Calculated properties

r2SCAN ΔSCF predicts that Rh on Si's site in 4H-SiC (space group P63mc) (4H polytype, charge +1, on the Si site with 4 C at 1.89 to 1.90 Å, atom: Si with 4 C at 1.88 to 1.90 Å, 3.1 Å from the defect) (remark: such values missed their lab check; the frozen core may make Si's shifts 10 to 20% too large) has a Si 2p XPS chemical shift vs. the equivalent site in the defect-free crystal of 0.34 eV, a Si 2p core-level shift with respect to the site-averaged pristine bulk value of 0.36 eV, an initial-state Si 2p binding-energy shift with respect to the corresponding site in the pristine crystal of 0.39 eV and a core-hole screening component of the silicon 2p XPS chemical shift vs. the same crystallographic site in the defect-free crystal of -0.05 eV.
HSE06 ΔSCF predicts that a Si atom (bonded to 4 O at 1.58 to 1.67 Å; 2.8 Å from the defect's centre; 1.8 Å into the amorphous SiO2 from the interface) at an N vacancy with added 2 H (charge +3; 0.3 Å into the amorphous SiO2 from the interface) in a stack of SiO2 on (1-100) GaN (remark: atoms' shifts narrowly missed their lab check; one small model of the interface; atoms move off their sites; the passivant doesn't stay bonded at the defect; a lower structure may be missing; the frozen core made Si's shifts 12% too large in test molecules) has a Si 2p core-level shift relative to the same atom in the defect-free structure of 1.74 eV.